DFT results

## α-quartz SiO2 (space group #154), F-vacancy pair (F_O–V_Si), q = 0, S = 1/2, approximately C1 symmetry
r²SCAN on HSE06 geometries results
spin population summed over all F atoms: 0.00 electrons
spin population summed over all O atoms: 1.01 electrons
spin population summed over all Si atoms: -0.01 electrons